Simulation summary

Compound & System & Functional & Remark & Result \\
\hline
shorted capacitor of polar (Pca21) Hf0.5Zr0.5O2 (001) on Ti-ended TiN(111) and under Pd(111) & 8 cation planes thick, ordered alloy, rock-salt TiN and fcc Pd strained to fit the film, abrupt single-domain model, polarization counted from cubic fluorite, polarized away from the top interface, at the interface that the polarization points toward & r2SCAN+rVV10 & not checked against measurements; the top electrode is strained by up to 5.4%; the film became distorted at an interface; the film reconstructed here & areal density of contacts from the film's Zr to the electrode's Ti 13.9 per nm²; shortest length of contacts from the film's Zr to the electrode's Ti 2.91 Å; mean length of contacts from the film's Zr to the electrode's Ti 3.39 Å \\
TiC(110)/Pca2_1-Hf0.5Zr0.5O2(001)/TiC(110) heterostructure under short-circuit boundary conditions & 8 cation planes thick, ordered alloy, rock-salt TiC strained to fit the film, single domain, polarization counted from cubic fluorite, at the interface that the polarization points away from & r2SCAN+rVV10 & not checked against measurements; an electrode reconstructed; an interface reacted; the film reconstructed here & areal density of contacts from the film's Zr to the electrode's Ti 11.4 per nm²; shortest length of contacts from the film's Zr to the electrode's Ti 2.90 Å; mean length of contacts from the film's Zr to the electrode's Ti 3.32 Å; areal density of contacts from the film's Hf to the electrode's Ti 12.6 per nm²; shortest length of contacts from the film's Hf to the electrode's Ti 2.97 Å; mean length of contacts from the film's Hf to the electrode's Ti 3.40 Å \\
shorted metal-ferroelectric-metal structure of Pca2_1 Hf0.5Zr0.5O2(001) with Ti-terminated TiN(111) as top and bottom electrodes & 8 cation planes thick, ordered alloy, rock-salt TiN strained to fit the film, abrupt single-domain model, polarization counted from cubic fluorite, with Zr in place of all the outermost cations at its top interface, polarized away from the top interface, at the interface that the polarization points toward & r2SCAN+rVV10 & not checked against measurements; the film became distorted at an interface; the film reconstructed here & areal density of contacts from the film's Zr to the electrode's Ti 12.6 per nm²; shortest length of contacts from the film's Zr to the electrode's Ti 2.87 Å; mean length of contacts from the film's Zr to the electrode's Ti 3.30 Å \\